formula, symmetry, case, theory, remark, result
SnH2F2, P21, "sheet, 1 layer thick", rVV10, -, ionization potential 6.23 eV
La3Zn2Sn2, Immm, -, DFT (PBEsol), -, lowest Γ-point phonon frequency excluding acoustic modes (imaginary reported as negative) 38.84 cm⁻¹
Mg2AgPd3Al4, P1, -, MACE-MPA-0 (machine-learned potential), doubtful, excess enthalpy over a mechanical mixture of C2/m MgAg2Al2 and C2/m MgPd2Al2 -2.218 meV atom⁻¹
Nb3SBr7, P3m1, "sheet, 1 layer", r²SCAN+D3(BJ), doubtful, ionization potential 6.15 eV